DFT results

Within DFT-r2SCAN, Ca incorporated on the Hf sublattice (Ca_{Hf}) in m-HfO2 (spin-polarized, total moment 1 μB at charge state -1 and 0 μB at charge state -2) (remark: one charge is never the lowest (negative U); such values missed their lab check) is found to have a ħω_eff, charge state q = -1, along the -1/-2 configuration coordinate of 21 meV, an energy released on relaxing charge state -2 from the equilibrium geometry of charge state -1 to its own of 0.39 eV, a dimensionless Huang–Rhys coupling constant S for the defect relaxing in charge state -2 from its charge -1 geometry of 6.7, a ħω_eff, charge state q = -2, along the -1/-2 configuration coordinate of 31 meV and a free-to-bound emission linewidth at 0 K (electron capture in charge state -1) of 0.40 eV.